Within vdW-DF2, a Bi_Ru center in LaRuSbO6 in P312 (1 out of 6) (remark: doubtful: it includes the strain energy of another functional's geometry) is found to have a substitution energy of 0.54 eV.
Be substituting for Cu in Cu2HgSnTe4 in I-42m (1 in 8) was studied in SevenNet-l3i5 (machine-learned potential), where its substitution energy equals -0.15 eV.
A Ti_V center in V4AlSe8 in F-43m (1 out of 8) was studied in HSE06 (remark: doubtful: it includes the strain energy of another functional's geometry), where its substitution energy equals -2.45 eV.
A Lu_Pd center in δ-Pd2Al3 in P-3m1 (1 out of 12) was studied in PBEsol, where its substitution energy equals 3.39 eV.
Within PET-OMAD-S (machine-learned potential), a Cu_Ag center in AgAuS2 in P-1 (1 out of 9) is found to have a substitution energy of -0.01 eV.
Within HSE06, a Cd_Au center in LiAuC2 in P-6m2 (1 out of 12) (remark: doubtful: it includes the strain energy of another functional's geometry) is found to have a substitution energy of 0.90 eV.
Within PBEsol, a B_Si center in magnesium metasilicate post-perovskite in Cmcm (1 out of 12) is found to have a substitution energy of 5.07 eV.
Within HSE06, a Re_In center in Nb3In in Pm-3n (1 out of 8) (remark: doubtful) is found to have a substitution energy of -1.23 eV.
Within PET-OMat-S (machine-learned potential), an As_Co center in cobalt distannide in I4/mcm (1 out of 8) is found to have a substitution energy of 1.59 eV.
Within rMS-RPBEl, Cl substituting for Se (site 4 of 4) in BeZn3Se4 in R3m (1 in 16) (remark: doubtful: it includes the strain energy of another functional's geometry) is found to have a substitution energy of 1.79 eV.
Mo substituting for Ta (site 5 of 7) in Ta7WC4 in Pm (1 in 14) was studied in LDA (remark: doubtful: it includes the strain energy of another functional's geometry), where its substitution energy equals 0.78 eV.
Vanadium incorporated on the Al sublattice in B20 PtAl in P213 (1 out of 32) was studied in SevenNet-l3i5 (machine-learned potential), where its substitution energy equals 1.52 eV.
Within PBEsol, a Bi_Sb center in Zr6PtSb2 in P31m (1 out of 12) is found to have a substitution energy of 0.91 eV.
Within PBEsol, a Cu_Ni center in HfPdNiAl in P63mc (1 out of 8) is found to have a substitution energy of 0.48 eV.
Al substituting for Cd (site 1 of 5) in Cd5HgS3Se3 in P3m1 (1 in 15) was studied in N12 (remark: doubtful: it includes the strain energy of another functional's geometry), where its substitution energy equals 0.09 eV.
Al substituting for Pb (site 2 of 2) in Pb2TiSnO6 in R3 (1 in 8) was studied in r2SCAN (remark: doubtful: a label or description may not fit the structure that was computed), where its substitution energy equals -1.82 eV.
Within PBEsol, a Mn_Mo center (site 3 of 3) in Mo3Rh5 in Amm2 (1 out of 12) is found to have a substitution energy of 0.45 eV.
Within LDA, a C_N center (site 3 of 8) in InGa4Al3N8 in Pm (1 out of 16) (remark: doubtful: it includes the strain energy of another functional's geometry) is found to have a substitution energy of 4.76 eV.
Within TM, a Sn_Al center in SrGaAlS4 in P4/nbm (1 out of 4) (remark: doubtful: it includes the strain energy of another functional's geometry) is found to have a substitution energy of 3.24 eV.
A Ge_As center in LaPtAs in P63/mmc (1 out of 12) was studied in PET-OMat-S (machine-learned potential), where its substitution energy equals 0.69 eV.
Within r²SCAN+SOC, a Hf_V center in Ti2V2GeSi in P4mm (1 out of 8) is found to have a substitution energy of 0.87 eV.
Co substituting for Pd in ScPdAg in I4mm (1 in 9) was studied in r2SCAN, where its substitution energy equals 1.58 eV.
Within BEEF-vdW, a Re_Cd center in chalcopyrite cadmium tin phosphide in I-42d (1 out of 10) (remark: doubtful) is found to have a substitution energy of 1.65 eV.
A Hf_Zr center (site 2 of 2) in Lu4Zr3O12 in P-1 (1 out of 6) was studied in PBEsol, where its substitution energy equals -0.12 eV.
Within vdW-DF-C09, a P_Bi center in Pd5ZnBi in P4/mmm (1 out of 4) (remark: doubtful: it includes the strain energy of another functional's geometry) is found to have a substitution energy of -0.10 eV.
A Ga_Zn center in HgZnSe2 in I-42d (1 out of 8) was studied in PBEsol, where its substitution energy equals 0.63 eV.
Within MACE-MPA-0 (machine-learned potential), a Co_Si center (next to 1 Ge, 2 Si and 1 Sn) in Si4Ge3Sn in Cmm2 (1 out of 16) is found to have a substitution energy of 0.84 eV.
A Sn_Sb center (site 1 of 2) in In5AlP4Sb2 in P3m1 (1 out of 6) was studied in AM05 (remark: doubtful: it includes the strain energy of another functional's geometry), where its substitution energy equals 0.47 eV.
Within HSE06, a Te_Sb center (site 3 of 3) in In2Al4As3Sb3 in P3m1 (1 out of 12) (remark: doubtful: it includes the strain energy of another functional's geometry) is found to have a substitution energy of 0.32 eV.
A Ge_C center in tetragonal yttrium dicarbide (1 out of 16) was studied in PET-MAD-S 1.6 (machine-learned potential), where its substitution energy equals 2.15 eV.
Within PBEsol, a Bi_Te center (next to 3 Cd and 1 Mg) in MgCd3S3Te in Cm (1 out of 4) is found to have a substitution energy of 1.82 eV.
A Sn_In center (site 4 of 8) in In4TeSe2S in Pm (1 out of 16) was studied in optPBE-vdW, where its substitution energy equals 0.97 eV.